Crystal	Symmetry	System	Theory	Remark	Result
slab of Si(111) whose top-layer atoms are each capped with one H	-	etch step (*Si)GeBr3 + H2O(g) → *SiH + GeBr3(OH)(g) (H2O breaking the last Ge-Si back bond), 1.15 nm² cell	r2SCAN+rVV10	-	Δμ_⊥ per cell (initial surface → TS, outward positive) 0.52 e Å; Hirshfeld partial charge on the reacting silicon in the transition state -0.07 e; Hirshfeld partial charge on the reacting germanium in the transition state 0.38 e; Hirshfeld partial charge on the reacting oxygen in the transition state -0.16 e; Hirshfeld partial charge on the reacting hydrogen in the transition state 0.06 e; change in perpendicular dipole moment per cell from the starting surface to the end of the step (positive towards the vacuum, any evolved gas removed) 0.38 e Å
amorphous In-Ga-Zn oxide (In:Ga:Zn = 2:2:1)	-	O atom (bonded to 2 In and 2 Zn; 3.15 Å from the defect) at interstitial H (charge -1; as H on metal; nearest metals In at 1.9 Å, In at 1.9 Å, Zn at 3.0 Å, Ga at 3.3 Å and In at 3.4 Å)	HSE06 on r2SCAN geometries	such values missed their lab check; a learned potential made the glass; usually not the lowest form at this charge	¹⁷O quadrupole coupling C_Q (eQV_zz/h) 3.01 MHz
gas-phase ion-pair formation e⁻ + AlH(OEt) → Al(OEt)⁺ + H⁻ + e⁻	-	-	PBE0-D3(BJ)//ωB97X-D3(BJ)	not checked against measurements	thermochemical threshold at 0 K 9.46 eV
a free-standing (011) film of 7 cation layers cut from non-polar orthorhombic (Pbcn) Hf0.5Zr0.5O2	-	indexed on a 4.9 × 5.7 × 5.2 Å cell, Hf and Zr in alternate planes, bare	r2SCAN+rVV10	not checked against measurements	avg. bond length (cation layer no. 1 from the higher-vacuum-level surface) 2.015 angstrom; avg. bond length (cation layer no. 2 from the higher-vacuum-level surface) 2.066 angstrom; avg. bond length (cation layer no. 3 from the higher-vacuum-level surface) 2.092 angstrom; avg. bond length (cation layer no. 4 from the higher-vacuum-level surface) 2.084 angstrom; avg. bond length (cation layer no. 5 from the higher-vacuum-level surface) 2.093 angstrom; avg. bond length (cation layer no. 6 from the higher-vacuum-level surface) 2.070 angstrom
Cu4InSc	F-43m	r2SCAN structure	LAK	-	Sharvin conductance per unit area through the (001) plane 0.0645 ×10¹⁵ S/m²; Sharvin conductance per unit area through the (110) plane 0.0676 ×10¹⁵ S/m²; Sharvin conductance per unit area through the (111) plane 0.0678 ×10¹⁵ S/m²
the gas-phase ion-pair formation e⁻ + TeOBr2 → TeOBr⁺ + Br⁻ + e⁻	-	-	ωB97M-V//ωB97X-D3(BJ)	not checked against measurements	thermochemical threshold at 0 K 7.78 eV
clean Mo(110) surface	-	surface Mo atom (bonded to 10 Mo, and to N of the adsorbate; 0.1 Å above the adsorbate-free surface's top heavy atom; one of 3 alike) beside intact adsorbed benzotriazole, coverage 0.89 per nm²	r2SCAN ΔSCF on r2SCAN+rVV10 geometries	its lab check passed, but had no case like this	Mo 3d5/2 binding energy (referenced to the Fermi level, calibrated to one measured line) 227.85 eV; Mo 3d5/2 relative binding energy (substrate line set to zero) -0.04 eV; Mo 3d5/2 CLS in the initial-state approximation, relative to the substrate peak 0.07 eV; final-state component of the Mo 3d5/2 CLS (referenced to the substrate line) -0.11 eV
amorphous InGaZnO4 of low density (5.53 g/cm³)	-	O atom (bonded to 2 In and 2 Zn at 1.97 to 2.18 Å), defect-free, quenched sample 2	HSE06 on r2SCAN geometries	such values missed their lab check; a learned potential made the glass; the sign means little, as η is near 1	¹⁷O quadrupole coupling C_Q (eQV_zz/h) -2.89 MHz
reaction Ni(CH2CHCH2)(Cp)* → Ni(CH2CHCH)(Cp)* + H* on Al/Ni-terminated NiAl(110)	-	-	r2SCAN+rVV10//rev-vdW-DF2	this method puts whole depositions too far uphill	surface reaction energy ΔE, each adsorbate in its own cell -1.22 eV
bare amorphous Al2O3	-	reaction Al* + HCOOH(g) → Al(HCOO)* + H* (on O) at a top Al atom (originally bonded to 3 O), 1.11 nm² cell	HSE06-D3(BJ)//r2SCAN+rVV10	not checked against measurements; one patch of a glass that a learned potential made	ΔE_rxn for the ligand-uptake step -2.74 eV
α-quartz O2Si	P3221	magnesium substitutional on silicon adjacent to a tin substitutional on silicon, net spin 0 μB at charge 0 and 1 μB at charge -1	DD-r2SCAN	it has rearranged away from the named sites	trap level E_t − E_v (-1/0) 4.62 eV; trap depth E_c − E_t (-1/0) 5.96 eV
4H-SiC	P63mc	interstitial Ti, 4H polytype, charge +3, spin 1/2, about Cs symmetry, nucleus: Ti with 6 C at 1.96 to 2.42 Å and 6 Si at 2.23 to 2.54 Å, part of the defect and with the most spin	HSE	-	net spin within the atom's Voronoi cell 0.640 electrons; PAW-sphere s spin population of the atom 0.005 electrons; p-orbital spin population in the atom's PAW sphere 0.008 electrons; integrated d spin density inside the atomic PAW sphere 0.631 electrons
gaseous Fe(CO)	-	name: carbonyliron	B2GP-PLYP-D3(BJ)//ωB97X-D3(BJ)	the triplet is spin-contaminated, so the true gap may differ much; a ground state's spin is unsure; the neutral has a lower form	electronic energy difference (triplet minus quintet) 0.04 eV
adlayer of iPr-amd on Cu(111)	-	1.41 nm² cell, iPr-amd: N,N'-diisopropylacetamidinate	r2SCAN+rVV10//rev-vdW-DF2	not checked against measurements; the surface itself rearranges; at best metastable in rev-vdW-DF2; a forced packing, past saturation	integral formation energy per adsorbate at 2.8 nm⁻² coverage, vs. CH4(g), NH3(g) and H2(g) 8.96 eV
1,3-dimethylimidazol-2-ylidene adsorbed on bare Cu2O(111)	-	coverage 0.81 per nm², reacted: C5H8N2O (with O from the surface, unbound)	rev-vdW-DF2//r2SCAN+rVV10	other products may be lower	reactive adsorption energy E_ads vs. gas-phase adsorbate (more negative = stronger binding) -2.67 eV
polar orthorhombic O2Zr	-	titanium substitutional on zirconium	HSE	this method missed its lab check	lowest charge state that is stable -2 e
gas-phase reaction InEt3 + NH3 → InEt2(NH2) + C2H6	-	-	CCSD(T)//PBE0-D3(BJ)	not checked against measurements	reaction enthalpy at 298 K -55.6 kJ/mol
V_O near the Al2O3/Si(001) interface	-	5.4 Å into the amorphous Al2O3 from interface 1, the upper (001) face of Si against Al2O3, at a site bonded to 4 Al	TASK	one site in one model; one charge is only metastable; the same calculation in HSE06 missed its lab check	E_t − E_v (+1/0), Si 1.42 eV
bixbyite In2O3	-	scandium substitutional on indium, charge +1, spin 1/2, on the In site with 6 O at a mean 2.19 Å, about C1 symmetry, nucleus: In with 5 O at 2.08 to 2.19 Å, 2.52 Å from the atom with the most spin	r2SCAN on HSE06 geometries	the isotropic part lacks core polarization	indium-115 isotropic HFC constant -213 MHz; anisotropic ¹¹⁵In hyperfine interaction constant b (A∥ = a + 2b) -2.32 MHz
bare TiN(100)	-	reaction Mo(C6H6)2 → C12H11Mo* + H* (by C-H scission, on the surface's metal atoms) at a full inhibitor layer of butanethiol (bound by BuSH → C4H9S* + ½ H2; 5.6 per nm²), 1.78 nm² cell, gas at 10 Pa	transition-state theory on optB88-vdW//r2SCAN+rVV10	not checked against measurements; from a constrained structure, not a true saddle; its electronic state is in doubt; the inhibitors move aside, over an unknown barrier; the reference layer relaxed to a lower form; with estimated vibrations	log10 of the surface reaction rate constant relative to the adsorbed state, k in s⁻¹, T = 250 °C -54.5
bare Pnma-NiSi(010) (shortest cell edge along b)	-	surface Ni atom (bonded to H and 4 Si, and to Si of the adsorbate; 0.1 Å above the adsorbate-free surface's top heavy atom) beside reacted SiH3Cl (split into SiH3 (on Ni and Si) and Cl (on Si)), coverage 0.89 per nm²	r2SCAN+rVV10	the thin slab distorts; the surface is metastable, as it has a lower form; other products may be lower	d_Ni-H 1.64 angstrom; length of the shortest nickel–silicon bond 2.25 angstrom; longest Ni–Si bond 2.41 angstrom; r(Ni_surf–Si_ads) 2.48 angstrom
a-InGaZnO (In:Ga:Zn = 1:3:6)	-	H atom (of a hydroxyl; nearest O at 0.974 and 2.25 Å; its O has Zn at 1.97 Å (which has 4 O), Zn at 2.18 Å (4 O), In at 2.20 Å (6 O)) at interstitial H (charge -1; as a hydroxyl; nearest metals Zn at 2.5 Å, Zn at 2.6 Å, In at 2.7 Å, Ga at 3.0 Å and Zn at 3.0 Å)	r²SCAN	such values missed their lab check, which had only other elements; a learned potential made the glass; it may ionize in a larger cell; metals trap two of the electrons, and in HSE06 such forms are almost never as stable as charge +1; includes a lasting rearrangement of the glass	quadrupolar coupling C_Q(²H) 0.276 MHz; EFG asymmetry parameter η 0.05
bare Ru(0001)	-	reaction [C4H7O]* + Hf(NEtMe)4 → NEtMe* + [C4H7O]Hf(NEtMe)3* (Hf(NEtMe)4 = tetrakis(ethylmethylamido)hafnium) at a full inhibitor layer of butanal (bound by butanal → C4H7O* + ½ H2; 3.8 per nm²), less one molecule per cell,, 1.57 nm² cell	optB88-vdW//r2SCAN+rVV10	not checked against measurements	saddle-point energy relative to the isolated reactants -0.17 eV; barrier height measured from the adsorbed state 1.19 eV; E(adsorbed products) − E(separated reactants) -1.48 eV
wurtzite-type Al0.67Sc0.33N substituted with calcium on 12.5% of the cation sites and compensating nitrogen vacancies on 4.17% of the nitrogen sites	-	stress-free, one quasi-random Al26Sc16Ca6N46 cell	HSE	not checked against measurements	lattice parameter a 3.384 angstrom; unit-cell edge c 4.907 angstrom
layered hexagonal (held flat) Ga0.75Sc0.25N with compensating vacancies on 4.17% of the cation sites and compensating vacancies on 4.17% of the N sites	-	stress-free, one quasi-random Ga34Sc12N46 cell	HSE06 on r2SCAN+rVV10 geometries	this method missed its lab check	calculated bandgap energy (counting any defect levels) 1.6 eV
bare Au(111) surface	-	ordered monolayer of the thiol C8H18S (R-SH → RS* + ½ H2, R = octyl), 3.92 molecules per nm², 2 per cell	optB88-vdW on rev-vdW-DF2 geometries	this kind of calculation missed its lab check; without the metal adatoms that real thiolates bind; such changes were mostly too negative; noisy by about 0.05 eV; without the herringbone reconstruction	overlayer-induced change in work function ΔW -1.35 eV
splitting of chemisorbed SiF2I into adsorbed SiFI and a fluorine adatom on Si-terminated NbSi2(10-12)	-	-	rev-vdW-DF2	-	breaking Si-F bond distance at the TS 2.27 angstrom; modulus of the imaginary harmonic frequency of the transition structure on a rigid slab 127 1/cm; net Bader charge on the adsorbate in the activated complex -0.88 e; E_ZPE(TS) − E_ZPE(IS) -0.03 eV
the reaction cyclo[CH(SiI2)CHCHCHCH]* → (Cp)* + SiI2* on Si-terminated C54-TiSi2(111)	-	-	harmonic transition-state theory on RPBE//rev-vdW-DF2	-	log10 of the forward rate coefficient in s⁻¹ at 200 °C 7.2; log10 of the forward rate coefficient in s⁻¹ at 300 °C 8.1; log10 of the forward rate coefficient in s⁻¹ at 400 °C 8.8
cod adsorbed on Rh(211)	-	cod: 1,5-cyclooctadiene	RPBE//rev-vdW-DF2	the same calculation in rev-vdW-DF2 missed its lab check	adsorption energy E_ads (negative = bound) -0.95 eV; E_form using CH4 gas and H2 gas as references 8.34 eV
wurtzite AlN with Hf on 18.8% of the cation sites and compensating vacancies on 6.25% of the cation sites	-	stress-free, one quasi-random Al36Hf9N48 cell	LDA	-	static dielectric constant perpendicular to c at fixed strain 9.37; static dielectric constant along c at fixed strain 16.20
reactant complex of the gas-phase ligand exchange Ni(tmeda)Cl2 + AlH(CH3)2 → NiH(tmeda)Cl + Al(CH3)2Cl	-	triplet; tmeda: tetramethylethylenediamine	PBE0-D3(BJ)//ωB97X-D3(BJ)	not checked against measurements	enthalpy change from the free reactants at 298 K -92.2 kJ/mol
an SnS-type monolayer of GeS	-	at -2% strain along the zigzag axis with the other axis held, uniform polarization reversal at fixed lattice	HSE06 on r2SCAN+rVV10 geometries	not checked against measurements; not at this method's own saddle	activation barrier for polarization switching 594.04 meV per 4-atom cell